Calculated properties

crystal, case, method, remark, result
"Pca2₁ ZrO2 with 3.12% Ca on cation sites, compensated by vacancies on 1.56% of O sites", "film orientation (001), biaxial strain -2%, one Zr31CaO63 SQS, switching path: uniform, via Pbcm, oxygen through the cation planes", GGA-PBEsol, not checked against measurements, "switching barrier 120.5 meV per formula unit; energy of the reversed state relative to the start, with the dopants left in place -0.1 meV per formula unit; spontaneous polarization (half the charge switched along c) 64.1 μC/cm²"
"WSi2 (C11b), (114)[1-10] symmetric tilt GB, C on Si site", 1 solute atom per 0.82 nm², GGA-PBEsol, not checked against measurements, Rice-Wang change in the work of separation per solute atom (negative if embrittling) (solute at its most stable site on either fracture surface) -0.62 eV